DFT results

[r2SCAN] Cr2Nb3O12 (space group P21212): mean atomic volume = 16 Å³ per atom
[r2SCAN] ThTa2O7 (space group C2/m): heat of formation = -3.4 eV per atom
[PBEsol] Sc2VAl3 (space group R-3m): bulk modulus K = 101 GPa
[r²SCAN with independent particles and G0W0's gap] Ba2HfS4 (space group I4/mmm), gap: G0W0, wavelength: 589, thickness: 500: spread in the absorption edge across light polarizations = 0.94 eV, absorption coefficient at 589 nm = 0.00 per μm, maximum theoretical power conversion efficiency (PCE) of a solar absorber layer 500 nm thick = 10.8 %, electronic contribution to the relative permittivity at the independent-particle level = 5.67
[r2SCAN] Pd12Cu6Ga (space group R-3), (01-12) surface: γ_surf = 1.7 J/m2
[the study of a defect in HSE06 (with r²SCAN+rVV10's lattice and size correction)] Bi3SbTe6 (space group P2_1/m), Te-on-Bi antisite defect (TeBi): EC − ED (HSE06) = 0.16 eV, HSE06 defect acceptor level above the VBM = 0.80 eV, ionisation energy of the defect's deepest level with respect to the nearer band edge (HSE06) = 0.16 eV
[r²SCANh] Cd8Be8O15Se (space group C2): computed band gap = 1.9 eV
[r²SCAN+rVV10] Y3Pd4Al7(100) slab (space group C2/m): γ_surf = 1.6 J/m2